Calculated properties

DFT-r2SCAN run on barium dititanate in C2, #5 finished: density = 5.09 g/cm³, energy above competing phases = 5 meV/atom, cohesive energy = 6.59 eV/atom; vs experiment: density 5.2 g/cm³ (monoclinic, single crystal)
Boltzmann equation in PET-MAD (on a structure that the potential relaxed and DFT didn't) run on Ti2Ru3As2 in R3m, temperature: 300 finished: free path beyond which half of the heat is carried at 300 K by the Boltzmann equation in a learned potential = 24.4 nm